Calculated properties

Task: estimate the HSE06 + Boltzmann transport with a constant mean free path result for monoclinic Nb$_{6}$C$_{5}$ (r2SCAN structure, axes c < a < b) (remark: not checked against measurements).
Answer: transverse Lorentz-force magnetoresistance Δρ/ρ (mean over three axes, B × MFP = 100 T nm) 2.2 %, transverse Lorentz-force magnetoresistance Δρ/ρ (mean over three axes, B × MFP = 1000 T nm) 69 %, longitudinal orbital magnetoresistance Δρ/ρ at Bℓ = 100 T nm, averaged over three axes 0.96 % and longitudinal orbital magnetoresistance Δρ/ρ at Bℓ = 1000 T nm, averaged over three axes 20 %

Q: What does ωB97M-V/SMD//B3LYP-D4 give for the aqueous cleavage of the Si-O bond of Si(CH2NH2)(OH)2-OSiH3 (a cluster model of a low-k film or a silane's monolayer) by acid hydrolysis with H3O⁺ (3 further explicit waters, etchant at 1 mol/L, associative path) (remark: this method missed its lab check)?
A: The G(reactant complex) − G(separated reactants) at 25 °C is -61.0 kJ mol⁻¹, the G$_{rel}$ of the intermediate (adduct, 25 °C, separated reactants as reference) is 8.6 kJ mol⁻¹ and the G(product complex) − G(separated reactants) at 25 °C is -46.6 kJ mol⁻¹.